Simulation summary

[PET-OMat-S (machine-learned potential)] Sc2Se3 [C2/m]: lowest ω_opt(Γ) (< 0 if imaginary) = 88.66 cm-1, mean phonon thermal conductivity κ_ph at a temperature of 300 K = 3.387 W m-1 K-1, direction-averaged lattice contribution to the thermal conductivity at room temperature with every element isotopically pure = 3.426 W m-1 K-1
[SevenNet-0 (machine-learned potential)] BiMg2SbO6 [R-3]: lowest ω_opt(Γ) (< 0 if imaginary) = 92.51 cm-1